Computed values

At the HSE06 with spin-orbit coupling level, F₂Hg₃S₂ [I2₁3] shows a calculated band gap of 3.22 eV.

At the r2SCANh level, Li₂MgP₂Zn [I4̄2d] shows a calculated band gap of 2.16 eV.

At the r2SCAN+D4 level, AsF₈Sb [P1] shows a density of 3.77 g/cm³.

According to r²SCAN, Ag₂CdFe₂S₅ [Cmc2₁] has a formation energy of -0.48 eV per atom.

According to r²SCAN, Ba2SrTaO6 [I4/m] has a density of 6.49 g/cm³, an energy above competing phases of 81 meV/atom and a cohesive energy of 6.07 eV/atom.

At the HSE06 level, BaCaCl₂F₂ [P4mm] shows a calculated band gap of 6.52 eV.

At the r2SCAN+rVV10 level, Be2SiF8 [P-3m1] shows a density of 3.30 g/cm³ and a cohesive energy of 5.06 eV/atom.

According to r2SCANh, AcBiO₆Ra₂ [R3] has a volume of 18.9 Å³ per atom.

According to PBE, GeMnRh [Ima2] has a calculated band gap of 0.00 eV.

At the HSE06 level, Cl₄KRuTl [I4mm] shows a calculated band gap of 1.42 eV.

At the HSE06 level, B₂O₅Si [Cc] shows a calculated band gap of 7.16 eV.

According to r²SCAN, LaOS₂V [Pnma] has a formation energy of -2.37 eV per atom.